Computed values

According to rev-vdW-DF2, the reaction SiBr2CH3* → CH3* + SiBr2* on Si-terminated tetragonal WSi2(112) (remark: not checked against measurements) has a ΔE_rxn (species adsorbed separately) of -0.27 eV.

At the DFT-r2SCAN level, Hf₀.₅Zr₀.₅O₂ (Pca2₁) doped with Sn at 6.25% of the cation sublattice (σ = 0, single SQS configuration, Hf₁₅Zr₁₅Sn₂O₆₄) (remark: not checked against measurements) shows a ⟨ε_∞⟩ of 4.85.

According to harmonic transition-state theory on r²SCAN+rVV10//rev-vdW-DF2, the reaction CH3CHO* → CH3CO* + H* on Si-terminated CoSi2(111) (remark: the same calculation in rev-vdW-DF2 missed its lab check on barriers) has a 200 °C forward rate constant, log10(k/s⁻¹) of 7.7, a 300 °C forward rate constant, log10(k/s⁻¹) of 8.6, a 400 °C forward rate constant, log10(k/s⁻¹) of 9.3, a log10 of the backward rate constant in site⁻¹ s⁻¹ at 300 °C and unit coverages of 4.1 and a common logarithm of the reaction probability per molecule striking the surface from the gas at 300 °C of 0.0.

According to r²SCAN+rVV10, the reaction PH3(g) + H* → PH2* + H2(g) (exchange with a surface group; the two bonds swap partners) at a surface Si atom on H-covered Si(001)-2×1, with one P atom just under the site (slab model with a 2.36 nm² lateral cell) has a ΔZPE‡ (transition state minus adsorbed state) of -0.16 eV, a ZPE correction to the transition state energy, referenced to the separated reactants of -0.11 eV, a zero-point correction to E_ads before reaction of 0.05 eV and a ZPE correction to the reaction energy, separated reactants → separated products of -0.10 eV.

According to optB86b-vdW, a two-quintuple-layer α-In₂Se₃ slab with stacking sequence AcBbA-BcCaB and both tetrahedral sides adjoining the van der Waals gap (2 GPa out-of-plane compression, bottom-to-top site notation, anions capitalized) (remark: not checked against measurements; a layer's own planes slip at some shifts, so it may keep its form only by symmetry) has a ΔV (top vacuum − bottom vacuum) of -16.5 mV, a rigid-layer shear mode frequency of 17.7 cm⁻¹, an interlayer breathing mode of rigid layers of 31.1 cm⁻¹ and a site-averaged interlayer electrostatic potential difference φ_upper − φ_lower of -16.3 mV.

According to RPBE ΔSCF on r²SCAN+rVV10 geometries, a surface Mo atom (bonded to 10 Mo, and to N of the adsorbate; 0.2 Å above the adsorbate-free surface's top heavy atom; one of 4 alike) beside the adsorbed product of the step Ta(NMe2)5 → Ta(NMe2)4* + NMe2* on bare Mo(110) (coverage 0.89 per nm²) (remark: its lab check passed, but had no case like this; the product may have lower forms) has a Mo 3d5/2 core-electron binding energy (CEBE) from E_F on a scale anchored to one measured line of 227.80 eV and a ΔBE(Mo 3d5/2) vs. the substrate peak of -0.09 eV.

According to DFT-r2SCAN, the hcp Ru (11-24)[1-100] symmetrical tilt grain boundary containing O (interstitial occupancy, solute areal density of 3.1×10¹⁴ cm⁻²) has a minimum O-Ru distance of 1.95 angstrom, a q_Bader(O solute) of -0.98 e and a dilation normal to the GB plane relative to the clean GB of 0.15 angstrom.

According to transition-state theory on ωB97M-V//r²SCAN+rVV10, the reaction [CHO2]* + MoO2Cl2 → Cl* + [CHO2]MoO2Cl at a full inhibitor layer of HCOOH (bound by HCOOH + NH2* → CHO2* + NH3; 4.3 per nm²), less one molecule per cell, on amorphous Si3N4 with 4.3 NH2 and 4.3 NH per nm² (1.16 nm² cell, gas at 10 Pa) (remark: not checked against measurements; an unconfirmed saddle; its edge-sharing tetrahedra may be unusually reactive; one patch of a glass that a learned potential made; the slab has a lower form; with estimated vibrations) has a lg(k/s⁻¹) for the reaction starting from the adsorbed state, 400 °C of -0.9.